First-principles data

atomic H on the Co/Si-terminated CoSi(100) surface, 1.3 H atoms/nm², most stable site by rev-vdW-DF2 → height of the hydrogen atom over the uppermost atoms of the pristine surface 1.21 Å, H–Co nearest-neighbour distance 1.64 Å, H–Si nearest-neighbour distance 1.72 Å, Bader charge on H -0.44 e
H at a subsurface interstitial site of the Al/Ni-terminated NiAl(110) surface, 1.4 H atoms/nm², lowest-energy site within 2.15 Å below the surface by rev-vdW-DF2 → height of the hydrogen atom over the uppermost atoms of the pristine surface -1.99 Å, H–Ni nearest-neighbour distance 1.60 Å, Bader charge on H -0.56 e
the transition state for diffusion of H into the ferromagnetic Co(0001) surface, 2.1 H atoms/nm², between its most stable site up to 2.15 Å deep and that 2.15 to 4.3 Å deep by rev-vdW-DF2 → height of the hydrogen atom over the uppermost atoms of the pristine surface -1.90 Å, H–Co nearest-neighbour distance 1.54 Å, Bader charge on H -0.22 e, change in the slab's magnetic moment -0.7 μB
H adatom on W(110), H coverage 15.8 atoms/nm² (9 per cell), most weakly bound adatom at its most stable site, the rest staying adsorbed by rev-vdW-DF2 → height of the hydrogen atom over the uppermost atoms of the pristine surface 1.02 Å, H–W nearest-neighbour distance 1.89 Å, shortest distance from the H atom to another H atom 2.00 Å, d(H–H) to the nearest other atom of the adlayer 2.00 Å, Bader charge on H -0.39 e
TS geometry for migration of atomic hydrogen into Cu(111), H coverage 2.0 atoms/nm², between the most stable subsurface sites at depths of up to 2.15 Å and 2.15–4.3 Å by rev-vdW-DF2 → height of the hydrogen atom over the uppermost atoms of the pristine surface -2.77 Å, H–Cu nearest-neighbour distance 1.62 Å, Bader charge on H -0.22 e
atomic H adsorbate on the RhAl (110) facet terminated by both Al and Rh, 1.3 H/nm², most stable site by rev-vdW-DF2 → height of the hydrogen atom over the uppermost atoms of the pristine surface 0.91 Å, H–Rh nearest-neighbour distance 1.85 Å, H–Al nearest-neighbour distance 1.99 Å, Bader charge on H -0.33 e
atomic H on the stepped Mo(321) surface, H coverage 14.4 atoms/nm² (8 per cell), most weakly bound adatom at its most stable site, the rest staying adsorbed by rev-vdW-DF2 → height of the hydrogen atom over the uppermost atoms of the pristine surface 0.65 Å, H–Mo nearest-neighbour distance 1.90 Å, d(H–H) to the nearest other atom of the adlayer 2.62 Å, Bader charge on H -0.40 e
adatom of hydrogen on the CoSi$_{2}$(111) surface terminated by silicon atoms, 2.0 H/nm², most stable site by rev-vdW-DF2 → height of the hydrogen atom over the uppermost atoms of the pristine surface 0.86 Å, H–Co nearest-neighbour distance 1.61 Å, H–Si nearest-neighbour distance 1.73 Å, Bader charge on H -0.38 e
interstitial H in the subsurface of Si-terminated Mo$_{3}$Si(110), H: 1.5 at./nm², strongest-binding site 2.15–4.3 Å deep by rev-vdW-DF2 → height of the hydrogen atom over the uppermost atoms of the pristine surface -4.11 Å, H–Mo nearest-neighbour distance 1.79 Å, Bader charge on H -0.46 e
subsurface interstitial H under the Ni/Si-terminated NiSi(111) surface, axes b < a < c, 1.3 H atoms/nm², most stable site 2.15 to 4.3 Å deep by rev-vdW-DF2 → height of the hydrogen atom over the uppermost atoms of the pristine surface -3.74 Å, H–Ni nearest-neighbour distance 1.65 Å, H–Si nearest-neighbour distance 1.97 Å, Bader charge on H -0.22 e
subsurface H_i in CuAl$_{2}$(001) (θ phase, Al termination), 7 H* per cell, areal density 9.6 nm⁻², weakest-binding one moved to its minimum-energy site in the first 2.15 Å under the surface, other H* staying adsorbed by rev-vdW-DF2 → height of the hydrogen atom over the uppermost atoms of the pristine surface -1.57 Å, H–Al nearest-neighbour distance 1.70 Å, d(H–H) to the nearest other atom of the adlayer 2.35 Å, Bader charge on H -0.91 e
H adatom on Rh(110), 1.6 H/nm², most stable site by rev-vdW-DF2 → height of the hydrogen atom over the uppermost atoms of the pristine surface 1.10 Å, H–Rh nearest-neighbour distance 1.75 Å, Bader charge on H -0.15 e